Computed values

Formula	Symmetry	System	Functional	Remark	Result
cubic Y$_2$Cu$_{12}$MgO$_{16}$	Fm-3, cubic	-	r2SCAN+U	-	average volume per atom 10.8 Å3/atom
ZnSi2	P63/mmc	(10-12) surface	r2SCAN+D4	-	E$_{vac}$ − E$_F$ 4.17 eV
Li3Ti8Co3Ni6Sn8	R3m	-	r2SCAN+rVV10	-	bulk modulus B$_0$ 139 GPa
BiSb	Fm-3m	-	r2SCAN+rVV10	-	charge-current spin polarization P$_j$ (majority spin positive) 0.00 %; root-mean-square Fermi speed ⟨v_F²⟩^(1/2) 9.84 10⁵ m/s; smallest principal plasma frequency 5.33 eV; ρλ product 19.1 10⁻¹⁶ Ω m²; product of bulk resistivity and mean free path along the most favourable axis 19.1 10⁻¹⁶ Ω m²; (ρλ)_max (worst axis) 19.1 10⁻¹⁶ Ω m²
scheelite-type NaSmW$_2$O$_8$	I-4, tetragonal	-	HSE	4f levels left out	calculated smallest direct band-gap energy E$_g$,dir 5.57 eV; bandgap calculated with spin–orbit coupling (SOC) 5.43 eV
triclinic CsAg$_3$Hg$_2$SnAs$_4$Se$_{12}$	P1, triclinic	-	r2SCAN+rVV10	-	average volume per atom 28.2 Å3/atom
tetragonal beryllium phosphorus nitride	I-42d, tetragonal	-	HSE	-	calculated smallest direct band-gap energy E$_g$,dir 5.24 eV
hexagonal RbYTe$_2$	P6$_3$/mmc, hexagonal	-	HSE06 with spin-orbit coupling where it matters, over all directions	-	m$_e$* 0.52 m₀
Ω-U$_2$Mo	-	-	DFT-LDA	-	average volume per atom 17.3 Å3/atom
tetragonal TiPd$_3$Pt$_4$	I4/mmm, tetragonal	-	r2SCAN, from the optical spectrum	-	plasma frequency of the Drude term 4.19 eV
tetragonal ordered CsGe$_{0.5}$Si$_{0.5}$	I-4c2, tetragonal	-	HSE	-	calculated smallest direct band-gap energy E$_g$,dir 1.63 eV; bandgap calculated with spin–orbit coupling (SOC) 1.61 eV
NaGeTaO5	C2/c	-	HSE06+D3	-	calculated E$_{gap}$ 5.25 eV
Sr4PtAs2	I-42d	-	HSE	-	calculated E$_{gap}$ 1.46 eV
hexagonal MoPo$_2$	P6$_3$/mmc, hexagonal	temperature: 600, bands: hse06, carriers: electrons, doping: 19	strained cells' levels (r2SCAN, without spin-orbit coupling)	-	CBM deformation potential E$_{def}$ 1.5 eV
monoclinic Ag$_2$Ni$_4$MnFePd$_2$(PO$_4$)$_6$	C2, monoclinic	-	r2SCAN+U	the magnetic order is undecided	net spin moment 0.03 μB per atom
Ni8AlGe3	Pm	-	r²SCAN	-	density 8.66 g/cm^3; signed distance to the hull of all other phases (positive above) 2 meV per atom; cohesive energy E$_c$ 4.68 eV/atom; density of states at the Fermi level 0.38 per eV per atom
Ca4Al3CrSiBO14	P1	-	HSE06, on the structure from r2SCAN+U	-	high-frequency dielectric constant 2.96
Ba6SrBi3F8	P4/mmm	(105) surface	r2SCAN+rVV10	-	surface formation energy 0.56 J/m²
hexagonal Hf$_2$MoC$_3$	P6$_3$/mmc, hexagonal	-	r²SCAN	-	bulk modulus B$_0$ 283 GPa
V(OH)F	R3m	-	r2SCAN+rVV10	-	G 14 GPa; tensile modulus 39 GPa
rhombohedral Au$_3$SbS$_3$	R3c, rhombohedral	(12-32)-oriented surface	r2SCAN+rVV10	-	surface formation energy 0.56 J/m²
tetragonal Ru$_2$ZnAs$_2$	P-4c2, tetragonal	(112)-oriented surface	r²SCAN	-	surface formation energy 1.44 J/m²
Er2HfS5	Pnma	-	r2SCAN+rVV10	-	formation energy per atom -2.19 eV/atom
rhombohedral CoNi$_3$Si$_8$	R-3m, rhombohedral	-	r²SCAN	-	average volume per atom 12.8 Å3/atom